Calculated properties

Formula  Symmetry  System  Theory  Remark  Mean electron mass [electron masses]
Ga3In9Se9Te2S  P31m, No. 157  -  PBE+D3(BJ)  doubtful: the gap is so narrow that the bands may be inverted  0.07
CaFCl  P3m1, No. 156  two-dimensional structure, layer number N = 1  PBE+D3(BJ)  -  0.88
PtSnZr2S8  C2/m, No. 12  two-dimensional structure, layer number N = 1  PBE+D3(BJ)  -  0.43
ZnMgSe2  R3m, No. 160  -  LDA  -  0.11